| Compound | Symmetry | Case | Method | Remark | Defect formation energy [eV] |
|---|---|---|---|---|---|
| TaMo₃S₇Te | No. 156 | neutral point defect Moᵢ, 36-atom supercell, referenced to the pure elements | PET-OMAD-S (machine-learned potential) | doubtful: it includes the strain energy of another functional's geometry | 2.30 |
| Pb₇S₂Se₅ | No. 12 | neutral point defect V_Pb (site 1 of 4), 42-atom supercell, referenced to the pure elements | PET-OMAD-S (machine-learned potential) | - | 1.43 |
| CsMg₂Zn₂As₃ | No. 47 | neutral point defect V_Mg, 32-atom supercell, referenced to the pure elements | HSE06 | doubtful: it includes the strain energy of another functional's geometry | 3.34 |
| Ta2Co2AlSb | I-42d | neutral Co vacancy, 24-atom cell, from the pure elements | MACE-MPA-0 (machine-learned potential) | - | 1.83 |
| LaRhC₂ | No. 76 | neutral point defect V_La, 32-atom supercell, referenced to the pure elements | r2SCAN | - | 5.54 |
| TaNb15 | Cmmm | neutral Nb vacancy (site 4 of 7), 32-atom cell, Nb-rich | MACE-MPA-0 (machine-learned potential) | doubtful: it relaxed to a cell whose proportions differ from the given one's by over 8% | 2.67 |
| Mg₂FeRh₄Ge | No. 123 | neutral point defect V_Ge, 32-atom supercell, referenced to the pure elements | PET-OMat-S (machine-learned potential) | - | 3.44 |
| CaMg₅Se₆ | No. 12 | neutral point defect Ca_Mg (site 2 of 3), 36-atom supercell, referenced to the pure elements | r2SCAN | - | -1.57 |